First-principles data

| Formula | Symmetry | Case | Method | Remark | Result | measured |
|---|---|---|---|---|---|---|
| MgAg2SnTe4 | I-42m | - | SevenNet-l3i5 (machine-learned potential) | - | ΔEf -0.34 eV per atom | - |
| ReFeP | #62 | (010) facet, 3.7 Å film | TM | doubtful: it includes the strain energy of another functional's geometry | E_surf 2.83 J m⁻² | - |
| NpIrSn | #189 | Bi substituting for Sn (Bi_Sn), 1 in 9 | SevenNet-0 (machine-learned potential) | - | ΔE_sub 0.44 eV | - |
| trigonal Na3InCl6 | - | (0001) facet, 18.5 Å film | DFT-PBEsol | - | calculated bandgap energy 3.65 eV | - |
| beta-zinc molybdate | - | (001) facet, 4.9 Å film | DFT (LDA) | - | electron affinity 5.09 eV | - |
| CaGe2O5 | P-1 | Br substituting for O (site 1 of 5), 1 in 20 | DFT (r2SCAN) | doubtful: a missing or small moment may come from starting with too little spin, or none | calculated largest Eg near the Fermi energy 2.674 eV; calculated HOMO-LUMO energy gap ΔEHL 0.000 eV | - |
| Ba2Au4Sn3Sb | #21 | - | DFT-PBEsol | - | a 6.792 angstrom; unit-cell edge length b 6.814 angstrom; c-axis length 11.11 angstrom | - |
| La3NiCu3 | #2 | Pt substituting for Cu (Pt_Cu) (next to 2 Cu), 1 in 12 | DFT (r2SCAN) | - | a 3.993 angstrom; unit-cell edge length b 5.773 angstrom; c-axis length 14.92 angstrom; average nearest-neighbor distance at the 2-coordinate dopant site 2.864 angstrom; volume change per atom 0.480 % | - |
| O2I | #14 | neutral O self-interstitial (O_i), 24-atom cell, O-rich | rVV10 | - | formation energy 0.23 eV | - |
| NiCu3 | #166 | - | mBEEF | - | DOS within ~0.4 eV of EF 0.594 states/eV per atom | - |
| alpha-Zn3P2 | P42/nmc | Cd substituting for Zn (site 2 of 3), 1 in 24 | hybrid DFT (HSE06) | - | calculated largest Eg near the Fermi energy 1.142 eV; calculated HOMO-LUMO energy gap ΔEHL 1.142 eV | undoped Zn3P2 (P42/nmc): band gap 1.5 eV |
| Al4CO4 | Cmc21 | Pd substituting for Al (site 2 of 3), 1 in 24 | AM05 | - | M_tot per cell 1 Bohr magnetons; maximum site-projected spin moment 0.508 Bohr magnetons | - |
| FrPbCO3F | #187 | neutral F self-interstitial (F_i), 28-atom cell, from the pure elements | r²SCAN+rVV10 | - | formation energy -0.74 eV | - |
| Sc3Cd2InO8 | #8 | Ga substituting for Cd (Ga_Cd) (site 2 of 2), 25% Ga | hybrid DFT (HSE06) | - | calculated largest Eg near the Fermi energy 3.026 eV; calculated HOMO-LUMO energy gap ΔEHL 0.000 eV | - |
| Cu3AsS4 | #215 | neutral As antisite on the S site (As_S), 32-atom cell | DFT (r2SCAN) | - | mean outward NN displacement Δr around the defect 0.065 angstrom; largest displacement of a host atom 0.114 angstrom | - |
| LaRuCo2 | R3m | (11-20) surface, 8.3 Å film | hybrid DFT (HSE06) | - | calculated bandgap energy 0.00 eV | - |
| AgAlO2 | Pna21 | (100) surface, 13.4 Å film | DFT (LDA) | - | ionization energy 5.66 eV | - |
| Sc3Rh4Zn | #166 | Lu substituting for Sc (Lu_Sc) (14-fold site), 1 in 12 | DFT (r2SCAN) | - | a 4.471 angstrom; c-axis length 21.84 angstrom; average nearest-neighbor distance at the 14-coordinate dopant site 2.947 angstrom; volume change per atom 0.845 % | - |
| Sr3Mg4Y | P4/mmm | - | SCAN | - | DOS within ~0.4 eV of EF 0.867 states/eV per atom | - |
| MgY2HfO6 | R3 | neutral Mg vacancy, 40-atom cell, from the pure elements | r²SCAN+D3(BJ) | doubtful: the cell isn't fully relaxed | formation energy 9.94 eV | - |
| SrCaRu2O6 | #38 | P substituting for O (P_O) (site 2 of 4), 1 in 18 | DFT (r2SCAN) | - | a 7.540 angstrom; unit-cell edge length b 3.199 angstrom; c-axis length 10.05 angstrom; average nearest-neighbor distance at the 2-coordinate dopant site 2.021 angstrom; volume change per atom 4.910 % | - |
| CrCo2 | #63 | - | hybrid DFT (HSE06) | - | calculated bandgap energy 0.00 eV | - |
| Al6As5Sb | #21 | neutral Sb antisite on the Al site (Sb_Al) (next to 4 As), 24-atom cell, from the pure elements | MACE-MPA-0+D3(BJ) (machine-learned potential) | - | formation energy 1.64 eV | - |
| LiTl2TiCl6 | R-3 | (10-10) surface, 8.0 Å film | DFT (LDA) | - | workfunction 4.33 eV | - |
| Zr2CS MAX phase | P63/mmc | neutral S vacancy, 32-atom cell, from the pure elements | PET-OMat-S (machine-learned potential) | - | formation energy 3.90 eV | - |
| Zn2GaNO2 | #36 | - | hybrid DFT (HSE06) | - | mean atomic volume 11.8 A^3/atom | - |
| NbWMo | #12 | (110) facet, 7.8 Å film | HLE17 | - | workfunction 4.28 eV | - |
| gallium-III | - | (110) facet, 6.0 Å film | DFT (r2SCAN) | - | workfunction 4.64 eV | Ga (phase not stated): work function 4.2 eV (polycrystal or average over low-index faces) |
| Zr3Ti3NbN7 | #160 | Hf substituting for Zr (Hf_Zr) (site 2 of 3), 16.7% Hf | DFT-PBEsol | - | DOS within ~0.4 eV of EF 0.387 states/eV per atom | - |
| Ti3Cu4Si4 | #71 | - | SOGGA11 | - | DOS within ~0.4 eV of EF 0.586 states/eV per atom | - |
| Ti4FeNi | Cmmm | - | PET-OMat-S (machine-learned potential) | - | ΔEf -0.26 eV per atom | - |
| Ta2W2S7Se | #8 | 2D form, 2 layers | HISS | - | calculated minimum direct band gap 0.584 eV | - |